DFT results

At the r2SCAN level, Cl interstitial migration in silver (Fm3̄m) (highest-energy TS for 3D migration, Cl neighbors: 4 Ag) shows a d_min(Cl-Ag) of 2.36 Å, a Cl offset from the nearest ideal Ag position of 1.70 Å and a jump length of Cl of 1.77 Å.